Calculated properties

Randomly distributed substitutional Ti on Al sites in CuAl2 (I4/mcm) (9% of Al sites, equivalent to 6.2 per 100 total lattice sites) was studied in DFT-PBEsol, where its density equals 4.66 g/cm3 and its volume change relative to the perfect crystal with the same number of lattice sites (uncertainty at least 0.5 percentage points) equals -0.4 %.
polar Pca2₁ Hf0.5Zr0.5O2 with cation-site fractions of 6.25% Mg and 12.5% Ta (zero stress, one Hf13Zr13Ta4Mg2O64 special quasirandom structure (SQS)) was studied in r2SCAN+rVV10, where its density equals 8.322 g/cm3 and its effective polar vibrational mode frequency equals 304 1/cm.
tetragonal (P42/nmc) HfO2 with Mg on 6.25% of the cation sites and compensating vacancies on 3.12% of the O sites (clamped to the polar phase's (111) plane at -2% biaxial strain, in its own lowest orientation, one quasi-random Hf30Mg2O62 cell) was studied in r2SCAN+rVV10 (remark: the tetragonal cell is distorted, and is tetragonal only on average), where its density equals 9.941 g/cm3 and its effective polar vibrational mode frequency equals 233 1/cm.
wurtzite GaN co-doped with Li (8.33% of cation sites) and Ti (16.7% of cation sites) (zero stress, one Ga36Ti8Li4N48 special quasirandom structure (SQS)) was studied in r2SCAN+rVV10, where its density equals 5.425 g/cm3, its effective polar phonon frequency for E ⊥ c equals 539 1/cm and its effective polar phonon frequency parallel to c equals 508 1/cm.
Randomly distributed substitutional Zr on W sites in W (Im-3m) (3.0 defects per 100 lattice sites) was studied in DFT-PBEsol, where its density equals 19.2 g/cm3 and its volume change relative to the perfect crystal with the same number of lattice sites (uncertainty at least 0.5 percentage points) equals 0.7 %.
monoclinic (P21/c) HfO2 with Y on 12.5% of the cation sites and W on 6.25% of the cation sites (stress-free, one quasi-random Hf26Y4W2O64 cell) was studied in r2SCAN+rVV10, where its density equals 9.551 g/cm3 and its effective polar vibrational mode frequency equals 333 1/cm.
Within DFT-PBEsol, randomly distributed substitutional Mo on Cu sites in Cu (Fm-3m) (defect-to-lattice-site ratio 12.0:100, initial spin moments aligned parallel) (remark: relaxed without spin) is found to have a density of 9.42 g/cm3 and a volume change relative to the perfect crystal with the same number of lattice sites (uncertainty at least 0.5 percentage points) of 5.5 %.
Randomly placed W atoms on Hf sites in HfN (Fm-3m) (12.0 per 100 lattice sites, or 24% of the Hf sites) was studied in DFT-PBEsol, where its density equals 14.6 g/cm3 and its volume change relative to the perfect crystal with the same number of lattice sites (uncertainty at least 0.5 percentage points) equals -2.9 %.
Randomly distributed substitutional Ru on Ir sites in Ir (Fm-3m) (25.0 defects per 100 lattice sites) was studied in DFT-PBEsol, where its density equals 20.3 g/cm3 and its volume change relative to the perfect crystal with the same number of lattice sites (uncertainty at least 0.5 percentage points) equals -1.6 %.
Randomly placed Zn atoms on Mo sites in Mo (Im-3m) (3.0 per 100 lattice sites) was studied in DFT-PBEsol, where its density equals 10.4 g/cm3 and its volume change relative to the perfect crystal with the same number of lattice sites (uncertainty at least 0.5 percentage points) equals -0.3 %.
Within rev-vdW-DF2, solid Fe(C8H12ISi)2 (C8H12ISi has SMILES C[Si](C)(C)[c-]1ccc(I)c1) (molecular crystal in the P21/c structure, primitive cell of 4 formula units) is found to have a density of 1.874 g/cm3 and a unique-axis lattice constant of 9.165 Å.
polar Pca2₁ Hf0.5Zr0.5O2 with cation-site fractions of 12.5% Al and 6.25% Mo (zero stress, one Hf13Zr13Al4Mo2O64 special quasirandom structure (SQS)) was studied in r2SCAN+rVV10, where its density equals 7.573 g/cm3 and its effective polar vibrational mode frequency equals 286 1/cm.
Within DFT-PBEsol, a-Ti72Al18O10 (rapidly cooled from the liquid state) (remark: a learned potential made the glass) is found to have a density of 4.41 g/cm3.
solid Lu(C10H10F7O2)3(phen) (C10H10F7O2 has SMILES CC(C)(C)C(=O)C=C([O-])C(F)(F)C(F)(F)C(F)(F)F) (molecular solid, space group: P21/c, formula units per primitive cell: 4, packing: hypothetical, from the Dy analog) was studied in rev-vdW-DF2, where its density equals 1.778 g/cm3 and its unique-axis lattice constant equals 19.830 Å.
Within r2SCAN+rVV10, polar Pca2₁ Hf0.5Zr0.5O2 with cation-site fractions of 6.25% Ga and 6.25% P (zero stress, one Hf14Zr14Ga2P2O64 special quasirandom structure (SQS)) is found to have a density of 7.739 g/cm3 and an effective polar vibrational mode frequency of 293 1/cm.
Within rev-vdW-DF2, solid Ga2(C4H7O3)2(Me)4 (C4H7O3 has SMILES COC(=O)C(C)[O-]) (molecular crystal, space group P21, 2 formula units per primitive cell) is found to have a density of 1.534 g/cm3, a unique-axis lattice constant of 15.891 Å and a lowest zone-center optical phonon frequency of 15 1/cm.
solid Zr2(C7H17N2O)2(OiPr)6 (C7H17N2O has SMILES CN(C)CC([O-])CN(C)C) (molecular crystal, space group C2/c, 4 formula units per primitive cell, an ordered model of a disordered crystal) was studied in rev-vdW-DF2, where its density equals 1.310 g/cm3 and its unique-axis lattice constant equals 12.311 Å.
CdI2 in solid form (10-formula-unit primitive cell of the layered P3m1 crystal) was studied in rev-vdW-DF2, where its density equals 5.591 g/cm3, its lattice constant a equals 4.287 Å and its lattice constant c equals 68.347 Å.
Randomly distributed substitutional Re on Al sites in Al3Sc (Pm-3m) (4% of Al sites, equivalent to 2.9 per 100 total lattice sites) was studied in DFT-PBEsol, where its density equals 3.56 g/cm3 and its volume change relative to the perfect crystal with the same number of lattice sites (uncertainty at least 0.5 percentage points) equals -0.6 %.
Within DFT-PBEsol, a-Co50Mo50 (melt-quenched, aligned starting moments) (remark: a learned potential made the glass) is found to have a density of 10.1 g/cm3.
Within rev-vdW-DF2, solid Tm(C17H29)2(BH4) (C17H29 has SMILES CC(C)(C)c1cc(C(C)(C)C)[c-](C(C)(C)C)c1) (molecular crystal, space group C2/c, 2 formula units per primitive cell) is found to have a density of 1.343 g/cm3 and a unique-axis lattice constant of 16.003 Å.
Within r2SCAN+rVV10, titanium-doped Hf0.5Zr0.5O2 in the polar Pca2_1 phase, Ti on 12.5% of cation sites ((111) thin film under -2% biaxial strain, one quasirandom Hf14Zr14Ti4O64 supercell) is found to have a density of 8.065 g/cm3 and an effective polar vibrational mode frequency of 310 1/cm.
wurtzite AlN with Sr on 25% of the cation sites and Sn on 25% of the cation sites (stress-free, one quasi-random Al24Sr12Sn12N48 cell) was studied in r2SCAN+rVV10, where its density equals 4.771 g/cm3.
Sr-doped, O-deficient Pca2_1 HfO2 with Sr on 3.12% of cation sites and O vacancies on 1.56% (charge-compensating) plus 3.12% (uncompensated) of the O sites (zero stress, one Hf31SrO61 special quasirandom structure (SQS)) was studied in r2SCAN+rVV10, where its density equals 10.307 g/cm3 and its effective polar vibrational mode frequency equals 308 1/cm.
solid Al2(tBu)4(CH5N2)2 (CH5N2 has SMILES CN[NH-]) (molecular solid, space group: P21/c, formula units per primitive cell: 4, packing: hypothetical, from the Ga analog) was studied in rev-vdW-DF2, where its density equals 1.081 g/cm3 and its unique-axis lattice constant equals 12.280 Å.
Nd-doped, O-deficient tetragonal HfO2 (P42/nmc) with Nd on 6.25% of cation sites and compensating vacancies on 1.56% of O sites (polar-phase (001) in-plane lattice, ε∥ = 0%, this phase in its lowest-energy epitaxial orientation, single quasirandom Hf30Nd2O63 supercell) was studied in r2SCAN+rVV10 (remark: the tetragonal cell is distorted, and is tetragonal only on average), where its density equals 10.207 g/cm3 and its effective polar vibrational mode frequency equals 248 1/cm.
Within DFT-PBEsol, randomly distributed substitutional I on Ta sites in Ta (Im-3m) (6.0 defects per 100 lattice sites) is found to have a density of 16.6 g/cm3 and a volume change relative to the perfect crystal with the same number of lattice sites (uncertainty at least 0.5 percentage points) of 1.6 %.
monoclinic (P21/c) HfO2 with V on 12.5% of cation sites and N on 6.25% of anion sites (zero stress, one Hf28V4O60N4 special quasirandom structure (SQS)) was studied in r2SCAN+rVV10, where its density equals 9.512 g/cm3 and its effective polar vibrational mode frequency equals 322 1/cm.
Randomly distributed substitutional Ni on Ti sites in TiSi2 (Fddd) (9% of Ti sites, equivalent to 2.9 per 100 total lattice sites) was studied in DFT-PBEsol, where its density equals 4.26 g/cm3 and its volume change relative to the perfect crystal with the same number of lattice sites (uncertainty at least 0.5 percentage points) equals -0.9 %.
Within rev-vdW-DF2, solid Cd(diglyme)(hfac)2 (molecular crystal in the P-1 structure, primitive cell of 4 formula units) is found to have a density of 1.908 g/cm3 and a lowest zone-center optical phonon frequency of 13 1/cm.